lutetium monosilicide (LuSi) (Cmcm), Si_i | PBEsol + transition-state theory with r2SCAN vibrations (remark: the same calculation in r2SCAN missed its lab check on diffusion in compounds) | log10 Dd ∥ a (defect diffusivity in cm²/s, T = 300 °C): -14.7
Ta((CH3)3CN)(N(CH3)2)3 adsorbed on Al-terminated Al3Ta(110) precovered with 15.1 H per nm², in-plane cell area 1.86 nm² | rev-vdW-DF2 | net atoms-in-molecules (AIM) charge of the adsorbate: -0.13 e | work function change upon adsorption, ΔΦ: -0.52 eV | harmonic ν_max of the adsorbate: 3043 cm^-1
loss of NH3⁺ from gaseous Rh(CO)(NH3)⁺ to leave neutral Rh(CO) | ωB97M-V//ωB97X-D3(BJ) (remark: not checked against measurements; a ground state's spin is unsure) | energy change on dissociation at 0 K: 4.60 eV
bare Cu(111), RuO4 adsorbed on a full inhibitor layer of acetylacetone (enol) (bound by Hacac → C5H7O2* + ½ H2; 2.7 per nm²), 1.48 nm² cell, gas at 10 Pa | transition-state theory on optB88-vdW//r2SCAN+rVV10 (remark: not checked against measurements; the inhibitors move aside, over an unknown barrier; with estimated vibrations) | log10 θ_mol,eq (fractional, non-reactive) at 250 °C: 0.0
homogeneous gas-phase protolytic reaction between SiH(CH3)3 and HCl producing SiHCl(CH3)2 and CH4 | transition-state theory with Eckart tunneling on r2SCAN-D4//ωB97X-D3(BJ) (remark: the same calculation in ωB97M-V missed its lab check on rates) | log₁₀ of the second-order rate constant (cm³ molecule⁻¹ s⁻¹) in the infinite-pressure limit at 100 °C: -31.8 | log₁₀ of the second-order rate constant (cm³ molecule⁻¹ s⁻¹) in the infinite-pressure limit at 200 °C: -27.8 | log₁₀ of the second-order rate constant (cm³ molecule⁻¹ s⁻¹) in the infinite-pressure limit at 300 °C: -25.2 | log₁₀ of the second-order rate constant (cm³ molecule⁻¹ s⁻¹) in the infinite-pressure limit at 400 °C: -23.4
gaseous TiF3(NH2), name: amidotrifluorotitanium | ωB97M-V//ωB97X-D3(BJ) | Ti-centred 3d character of the orbital holding the additional electron in the structurally relaxed anion: 77 % | F-centred 2p character of the orbital holding the additional electron in the structurally relaxed anion: 10 % | fraction of the relaxed anion's excess-electron orbital outside the occupied free-atom shells: 10 % | root-mean-square radius of the excess electron's orbital at the optimized anion geometry: 1.1 Å
dissociation of adsorbed SiHF2 into adsorbed SiHF and F on Ru(0001) | harmonic transition-state theory on rev-vdW-DF2 (remark: this method missed its lab check on barriers; a bond is so stretched that an adsorbate may be little more than its pieces; further bonds break past the saddle) | common logarithm of the rate constant of the back reaction in s⁻¹ per site, at 300 °C and unit coverages: 10.1
sigma-9 (114)[1-10] symmetric tilt grain boundary in bcc W containing Co, substituted for W where the boundary is most open, one solute atom per 0.85 nm² of grain boundary | r2SCAN (remark: this method missed its lab check) | solute segregation energy, referenced to a substitutional site in bulk W (negative values favour segregation): -0.05 eV
free pair of neutral silicon and manganese atoms, lowest-energy electronic solution found, vs. two non-interacting atoms | scalar-relativistic Hartree-Fock (remark: not checked against measurements) | interaction energy at a separation of 1 Å: 66.54 eV | interaction energy at a separation of 1.1 Å: 43.34 eV | interaction energy at a separation of 1.2 Å: 29.25 eV | interaction energy at a separation of 1.3 Å: 20.41 eV | interaction energy at a separation of 1.4 Å: 14.62 eV | interaction energy at a separation of 1.5 Å: 10.61 eV
monolayer of GeSe isostructural with SnS, at +2% biaxial strain, in a form with the cell's two metals shifted opposite ways, on the polar form's lattice | r2SCAN+rVV10 (remark: not checked against measurements) | energy relative to the polar phase: 217.40 meV per 4-atom cell
rhombohedral LAO (R-3c), Cu_Al, global-minimum configuration found for each charge state | HSE06 (remark: rough, as the host's stress is far from linear; the supercell may bias an open shell's anisotropy; not checked against measurements) | E_f(strained) − E_f(unstrained) for q = -1 at EF = E_VBM, hydrostatic ΔV/V0 = -1.5%: 163 meV | E_f(strained) − E_f(unstrained) for q = -1 at EF = E_VBM, hydrostatic ΔV/V0 = +1.5%: -160 meV | strain-induced shift in formation energy under +2% in-plane biaxial strain on (001), q = -1, EF = E_VBM: -469 meV | change in defect formation energy at -1% strain under uniaxial stress along [100] for charge state -1, most favorable orientation, Fermi level at the VBM: -72 meV | change in defect formation energy at +1% strain under uniaxial stress along [100] for charge state -1, most favorable orientation, Fermi level at the VBM: -107 meV
iridium (Ir) (Fm-3m), migration of a substitutional Mg impurity atom into a neighboring V_Ir, hop length 2.72 Å, hop vector (0, 0.5, 0.5) in units of the lattice vectors a, b, c | PBEsol (remark: not checked against measurements) | migration barrier: 0.73 eV
amorphous SiO2 slab bearing 4.1 OH per square nanometer of surface, band of the bend of OH bonded to Si (mixed with the motion of the slab's own bonds; antisymmetric Si-O stretch of OH bonded to Si; the 2nd highest in wavenumber of 4 such; 2 modes per cell), in-plane cell area of 1.5 nm² | PBEsol (remark: not checked against measurements; one small patch, and a learned potential made the glass) | surface-normal component of the infrared intensity per cell: 0.1 km/mol
Ti(HN(CH3)2)(N(CH3)2)N adsorbed on N/Ti-terminated TiN(100) | optB88-vdW//rev-vdW-DF2 (remark: the same calculation in rev-vdW-DF2 missed its lab check) | formation energy taking Ti(s), CH4(g), NH3(g) and H2(g) as the reference states: 0.88 eV
IGZO (InGaZnO4) (P2/m), W_In, cation-ordered model, 6-fold O-coordinated In site, mean neighbour distance 2.19 Å, spin moment 0 μB at charge +3 and 1 μB at charge +2 | HSE06 (remark: such values missed their lab check) | emission FWHM at 0 K for hole capture in charge state +2: 0.36 eV
amorphous oxide with a metal composition of In:Ga:Zn = 4:2:3, In atom (bonded to 6 O at 2.04 to 2.49 Å), sample 1, generated by quenching, no defect introduced | r2SCAN with semicore states (remark: such values missed their lab check, which had only other elements; a learned potential made the glass) | ¹¹⁵In NQCC (C_Q): -217 MHz